Computed values

Formula  Symmetry  Case  Functional  Remark  Result
Mo0.75W0.25Se2/PtSSe heterobilayer  -  -  r²SCAN+rVV10 with HSE06 band edges  -  conduction-band edge of Mo0.75W0.25Se2 above that of PtSSe 0.116 eV
TiO2(101) [P42/mnm]/MgF2(101), coincidence cell 3  -  -  r²SCAN+rVV10  -  work of separation W_sep 2.20 J/m^2; shortest interfacial contact distance 2.04 Å; interfacial dipole energy 0.165 eV
Sb2AsS2(20-1)/InP(100)  -  -  r²SCAN+rVV10  -  work of separation W_sep 0.650 J/m^2; shortest interfacial contact distance 2.55 Å; interfacial dipole energy -0.252 eV
Mo2N(001)/ZrTe(10-10)  -  -  r²SCAN+rVV10  -  work of separation W_sep 1.27 J/m^2; shortest interfacial contact distance 2.77 Å; contact potential difference Φ(Mo2N) − Φ(ZrTe) -0.955 eV
NaLa2(CO3)3F  P-6m2  -  r2SCAN meta-GGA  -  elastic shear modulus 38 GPa; elastic modulus (E) 101 GPa
Ir(100)/ZnGa2O4(100)  -  -  r²SCAN+rVV10  -  shortest interfacial contact distance 2.01 Å
In0.125Ga0.875Sb/InAs on GaSb(001)  -  -  HSE06 + spin-orbit coupling  -  conduction-band edge of InAs above that of In0.125Ga0.875Sb -0.807 eV; valence-band edge of In0.125Ga0.875Sb above that of InAs 0.616 eV; computed band gap Eg of In0.125Ga0.875Sb 0.453 eV; computed band gap Eg of InAs 0.263 eV
Ni3P(110)/Y6WO12(10-11)  -  -  r²SCAN+rVV10 with HSE06 band edges  this method failed a lab check: a barrier's change between two metals on one substrate  ΦBn 1.09 eV; ΦBp 3.33 eV
TiW(100) [bcc (100)]/MgB4(101)  -  -  r²SCAN+rVV10  -  shortest interfacial contact distance 2.29 Å; interfacial dipole energy 1.25 eV
LaOBr/arsenene heterobilayer  -  -  r²SCAN+rVV10 with HSE06 band edges  -  conduction-band edge of LaOBr above that of arsenene 1.17 eV
Sn(100)/YMg(110), coincidence cell 2  -  -  r²SCAN+rVV10  -  work of separation W_sep 2.18 J/m^2; shortest interfacial contact distance 2.93 Å; contact potential difference Φ(Sn) − Φ(YMg) 0.258 eV
calcite CaCO3  R-3c  -  r²SCAN+rVV10  -  magnetic moment per atom 0.00 μ_B/atom
Sc2ZrTe4  C2/m  -  r²SCAN+rVV10  -  elastic shear modulus 33 GPa; elastic modulus (E) 83 GPa
BaTe(100)/AgTcO4(101)  -  -  r²SCAN+rVV10  -  work of separation W_sep 0.893 J/m^2; shortest interfacial contact distance 2.62 Å; interfacial dipole energy -0.634 eV
Sr3P4(110) on PtP2(100)  -  -  r²SCAN+rVV10 with HSE06 band edges  -  valence-band edge of Sr3P4 above that of PtP2 0.00193 eV; conduction-band edge of Sr3P4 above that of PtP2 -0.255 eV
V3S(110)/ZnSiAs2(110)  -  -  r²SCAN+rVV10 with HSE06 band edges  this method failed a lab check: a barrier's change between two metals on one substrate  ΦBn 1.12 eV; ΦBp 0.577 eV
FeRh(110)/ferroelectric orthorhombic HfO2(110)  -  -  r²SCAN+rVV10 with HSE06 band edges  this method failed a lab check: a barrier's change between two metals on one substrate  ΦBn 2.41 eV; ΦBp 3.63 eV
a-SiO2/calcium oxide/a-HfO2 heterostructure  -  -  r2SCAN meta-GGA  a learned potential made the glass  shift in threshold voltage -0.842 V; change in thickness on adding the layer 2.06 Å; per-cation energy referenced to the corresponding crystalline oxide -0.651 eV
Ba2TaO4  I4/mmm  (001) surface  r2SCAN meta-GGA  -  surface formation energy 0.39 J/m^2
Sb2Se3(101) on Cu2GeSe3(010)  -  -  r²SCAN+rVV10 with HSE06 band edges  -  valence-band edge of Sb2Se3 above that of Cu2GeSe3 -0.815 eV; conduction-band edge of Sb2Se3 above that of Cu2GeSe3 0.0431 eV
P63/mmc Ti2AlN(0001) on Pnma K2SO4(100)  -  -  r²SCAN+rVV10  -  shortest interfacial contact distance 2.17 Å; interfacial dipole energy 3.64 eV
NiGe(001)/CoAsS(010)  -  -  r²SCAN+rVV10  this method failed a lab check: work of separation  work of separation W_sep 1.46 J/m^2
In0.25Al0.75N/Al0.375Ga0.625N heterojunction, strained to GaN (0001)  -  -  HSE06 + spin-orbit coupling  -  computed band gap Eg of Al0.375Ga0.625N 3.88 eV
I4/mmm In(110) on R-3 MgTiO3(01-12), fit 3  -  -  r²SCAN+rVV10  this method failed a lab check: work of separation  work of separation W_sep 0.547 J/m^2
NaN3(01-12) on trigonal SiO2(10-10)  -  -  r²SCAN+rVV10 with HSE06 band edges  -  valence-band edge of NaN3 above that of SiO2 2.91 eV; conduction-band edge of NaN3 above that of SiO2 0.282 eV
Fm-3m MgSe(100) on P-4m2 InGaP2(001) [zincblende (100)], fit 3  -  -  r²SCAN+rVV10 with HSE06 band edges  -  valence-band edge of MgSe above that of InGaP2 -0.859 eV; conduction-band edge of MgSe above that of InGaP2 -0.102 eV
HfSi/BAs(110) metal-semiconductor junction  -  -  r2SCAN meta-GGA  -  interfacial energy 1.11 J/m^2
Fm-3m Al(111) on P-31m CdAs2O6(10-12)  -  -  r²SCAN+rVV10  this method failed a lab check: work of separation  work of separation W_sep 2.46 J/m^2
YPt2(110)/LaZn(110)  -  -  r²SCAN+rVV10  -  work of separation W_sep 2.97 J/m^2; shortest interfacial contact distance 2.51 Å; contact potential difference Φ(YPt2) − Φ(LaZn) 1.31 eV
BaZrO3(100) on AgInTe2(001)  -  -  r²SCAN+rVV10 with HSE06 band edges  -  valence-band edge of BaZrO3 above that of AgInTe2 -1.42 eV; conduction-band edge of BaZrO3 above that of AgInTe2 2.46 eV
CaTe(100) on ZnAl2S4(100)  -  -  r²SCAN+rVV10 with HSE06 band edges  -  valence-band edge of CaTe above that of ZnAl2S4 2.34 eV; conduction-band edge of CaTe above that of ZnAl2S4 0.950 eV
Fm-3m HfO2(110) on R-3c AlF3(11-20)  -  -  r²SCAN+rVV10  -  work of separation W_sep 1.89 J/m^2; shortest interfacial contact distance 1.88 Å; interfacial dipole energy -4.36 eV